Task: estimate the r2SCAN result for an O atom (bonded to 1 In, 1 Ga and 1 Zn; 3.76 Å from the defect) at interstitial H (charge -1; as a hydroxyl; nearest metals Zn at 2.5 Å, Ga at 2.7 Å, Zn at 2.7 Å, In at 2.8 Å and Zn at 2.8 Å) in a-InGaZnO4 (remark: such values missed their lab check; a learned potential made the glass; metals trap two of the electrons, and in HSE06 such forms are almost never as stable as charge +1; includes a lasting rearrangement of the glass).
Answer: ¹⁷O QCC (C_Q) 5.70 MHz and quadrupolar asymmetry parameter ηQ 0.07